compound  symmetry  theory  ΔE_mix vs. Fm-3m CaF2 and Fm-3m SrF2 [meV/atom]
SrCa3F8  Pm-3m  PET-OMAD-S (machine-learned potential)  11.08
SrCaF4  P4/mmm  BEEF-vdW  14.20